## NbMoSe4, sheet
PBE results
unit cell dimension a: 3.406 Å
lattice constant b: 5.905 Å
mean nearest-neighbour distance: 2.564 Å
thickness d from the bottommost to the topmost atom: 3.372 Å
mean separation ⟨d⟩ between niobium and its 6 closest neighbors: 2.596 Å

## tetragonal ordered Sn0.25Ge0.75S2 in I-42m
PET-OMat-S+D3(BJ) (machine-learned potential) results
formation enthalpy: -0.41 eV per atom

## rock-salt PbTe, neutral vacancy on the lead sublattice, 32-atom simulation cell
PBEsol results
remark: doubtful
net spin magnetisation per cell: 0.490 μB
largest local magnetic moment (spin contribution): 0.047 μB

## orthorhombic TiMoTe4 in Pmn21, free-standing 2D crystal, 2-layer
rev-vdW-DF2 results
calculated band-gap energy: 0.00 eV

## Li2PbGeS4 in I-42m, (100) surface, 9.7 Å film
PET-OMat-S (machine-learned potential) results
γ_surf: 0.35 J m⁻²

## Sn2ZrTiO6 in R3m
PBE results
unit cell dimension a: 5.777 Å
c: 14.46 Å

## hexagonal BiTeCl in P63mc, neutral native chlorine interstitial, +1.6% biaxial strain in the (0001) plane of the ordered structure, 24-atom supercell
PBE+D3(BJ) results
remark: doubtful: the moment doesn't fit the electron count, so bands are partly filled on this k-mesh
net spin magnetisation per cell: 0.556 μB
largest local magnetic moment (spin contribution): 0.072 μB

## tetragonal Si5C in I-4m2, neutral vacancy on the carbon sublattice, 54-atom supercell, Si-rich conditions
r²SCAN+D4 results
remark: doubtful: the reference from which the result counts may be unsound
ΔEf: 2.21 eV

## InAs, (10-10) film, about 8 Å thick, with P for the outermost As
HSE06@PBE results
calculated min. direct gap: 1.480 eV

## rhombohedral InScAl2O6 in R3
r2SCAN results
remark: doubtful: it includes the strain energy of another functional's geometry
energy relative to the composition-weighted average of InSc3O6 and InAl3O6 in their R3 forms: 5.098 meV atom⁻¹

## tetragonal HfZrGeTiO8 in I-4
r2SCAN results
conduction-band effective mass: 2.29 mₑ

## Pt5NiSi3 in Amm2, (010) surface, 11.3 Å film
PBEsol results
density of states N(E) averaged over approximately EF ± 0.2 eV: 0.273 states/eV per atom

## 1T-CrTe2 in P-3m1, sheet, 2 layers
r²SCAN+rVV10 results
cleaving energy: 0.50 J m⁻²

## tetragonal SrCaTi2O6 in I-42m
MACE-MPA-0 (machine-learned potential) results
remark: doubtful: the cell and its end members may not have kept one structure
energy relative to the composition-weighted average of CaTiO3 and SrTiO3 in their I4/mcm forms: 5.660 meV atom⁻¹

## tetragonal BiYO2Te(1 0 0) in I4mm, thickness t = 7.8 Å
rev-vdW-DF2 results
calculated min. direct gap: 1.255 eV

## hexagonal ScCuSi in P-62m
PBE results
unit cell dimension a: 6.425 Å
c: 3.949 Å
experiment: a = 6.426, c = 3.922 Å (Fe2P type, X-ray powder diffraction)

## Ta2WCo9 in R-3m, (0001) surface, 12.3 Å film
PBEsol results
vacuum work function: 5.05 eV

## monoclinic AlBP2(0 1 0) in Cm, thickness t = 8.3 Å
PBE results
DOS at EF: 0.368 states/eV per atom

## trigonal ordered Ga0.5In0.5N in P3m1, neutral native indium interstitial, 36-atom host supercell, chemical potentials taken from the elemental phases
MACE-MPA-0+D3(BJ) (machine-learned potential) results
ΔEf: 6.03 eV

## ZrO2 in Pca21, (100) surface, 5.3 Å film
PBEsol results
calculated band-gap energy: 3.67 eV
experiment: bulk ZrO2 (phase not stated): band gap 5.8 eV

## Sc2In2GaN5 in R3m, neutral O interstitial, 30-atom cell, from the pure elements
PBEsol results
remark: doubtful: it includes the strain energy of another functional's geometry
ΔEf: 0.66 eV

## zinc-blende GaN in F-43m, (110) surface, 9.5 Å film
PBEsol results
conduction band minimum below the vacuum level: 4.24 eV
experiment: GaN (P63mc): electron affinity 4.1 eV (n-type)

## monoclinic ordered Al0.5Ga0.5As in Cm
LDA results
unit cell dimension a: 6.881 Å
lattice constant b: 11.91 Å
c: 6.542 Å
ρ: 4.580 g/cc
mean nearest-neighbour distance: 2.436 Å
cell angle beta (conventional cell): 90.00 °

## Hf2N2IBr, selenium-for-bromine substitution in a sheet, site fraction 1/4
revPBE results
remark: doubtful
vacuum work function: 6.11 eV